First-principles data

CrP₄ (chromium tetraphosphide), (001) film, about 11 Å thick, with Sb for the outermost P; DFT (r2SCAN); work function φ: 4.53 eV
Hf2SnS6, neutral Hf vacancy in a sheet, 36-atom cell, from the pure elements; DFT-PBEsol; formation enthalpy: 6.75 eV
tetragonal Fe₄Co₇Pt₃ (P4mm); hybrid DFT (HSE06); DOS within ~0.4 eV of EF: 0.287 states/eV per atom; spin polarisation in the vicinity of the Fermi level: -29.74 %; largest local magnetic moment (spin contribution): 3.322 Bohr magnetons
rhombohedral Co₃Cu(112̄0) surface (R3̄m), 3.7 Å film; AM05 (remark: doubtful); spin polarisation in the vicinity of the Fermi level: -74.79 %
cubic Pd₈Al₇Ga (Fd3̄m), far pair; hybrid DFT (HSE06) (remark: doubtful: it includes the strain energy of another functional's geometry); energy of the pair relative to the two isolated defects: 0.017 eV
tetragonal HfRh₄NiZn₂ (P4/mmm), In substituting for Zn (In_{Zn}) (14-fold site), 1 in 8; DFT-PBEsol; length of lattice vector a: 4.301 Å; cell length c: 6.028 Å; mean dopant–neighbour distance over the 14 closest atoms: 2.868 Å; volume change per atom: 1.301 %
LaGa6 (P4/nbm), (101) surface, 4.7 Å film; hybrid DFT (HSE06) (remark: doubtful: it includes the strain energy of another functional's geometry); E_surf: 0.83 J m⁻²
tetragonal Ag₂CuInS₄(100) surface (I4̄), 14.0 Å film; DFT-PBEsol; work function φ: 5.29 eV
cubic Cs₂TaBr₆ (Fm3̄m), neutral O interstitial defect (Oᵢ), 36-atom cell; DFT (r2SCAN); largest atomic shift in the host crystal: 0.854 Å
diindium pentatelluride(II) (C2/c), sheet, 3 layers; r2SCAN+D3(BJ) (remark: doubtful: the cells may differ in a second way, such as a distortion that only some of them made, so their differences needn't come from the stated change); hole effective mass (harmonic mean over directions): 0.518 m_0
tetragonal Ti₂Pd₂Ag(100) surface (P4/mbm), 3.7 Å film; optB88-vdW (remark: doubtful: it includes the strain energy of another functional's geometry); E_surf: 1.72 J m⁻²
monoclinic Ga₆NP₃As₂ (Pm), neutral As vacancy (V_{As}) (site 1 of 2), 24-atom cell; DFT-PBEsol; calculated electronic gap between occupied and empty levels: 0.000 eV
LaPdSn (P-62m); WC (remark: doubtful: it includes the strain energy of another functional's geometry); formation enthalpy: -0.96 eV atom⁻¹
cubic MgRhSb(110) surface (F4̄3m), 8.7 Å film; DFT (r2SCAN); E_surf: 1.01 J m⁻²
monoclinic Sc₃PTe (P2₁/m), Br substituting for Te (Br_{Te}), 1 in 6; r2SCAN+SOC; DOS within ~0.4 eV of EF: 0.753 states/eV per atom
orthorhombic Pt₅Pd₂Zn (Pbam); hybrid DFT (HSE06) (remark: doubtful: the cells may be in different spin or electronic states, so their differences needn't come from the stated change); DOS within ~0.4 eV of EF: 0.787 states/eV per atom
Ti3SiO8 (Pm), neutral Si-on-Ti antisite (site 1 of 3), 24-atom cell; hybrid DFT (HSE06); calculated maximum bandgap in the neighbourhood of the Fermi energy: 4.720 eV; calculated electronic gap between occupied and empty levels: 4.720 eV
hexagonal Zr₃SnTe₈ (P6₃mc); vdW-DF-cx; DOS within ~0.4 eV of EF: 0.429 states/eV per atom
orthorhombic MoSTe (Imm2), sheet, 1 layer; optB88-vdW; ionisation energy: 5.26 eV
tetragonal RuRh₃(100) surface (I4/mmm), 5.7 Å film; hybrid DFT (HSE06) (remark: doubtful); DOS within ~0.2 eV of EF: 0.962 states/eV per atom
Cd2SPo (I-42d), Se substituting for Po, 1 in 8; DFT-PBEsol; substitution energy E_sub: -0.70 eV
Fr2Se, (110) film, about 15 Å thick, with Rb for the outermost Fr; TM; EA: 2.16 eV
tetragonal Sr₂CoPdN (P4/mmm), Hf substituting for Sr (Hf_{Sr}), 1 in 12; DFT-PBEsol; DOS within ~0.4 eV of EF: 0.487 states/eV per atom
monoclinic Au₄SiSb₁₁Se₁₂ (Cm); BEEF-vdW; DOS within ~0.4 eV of EF: 0.338 states/eV per atom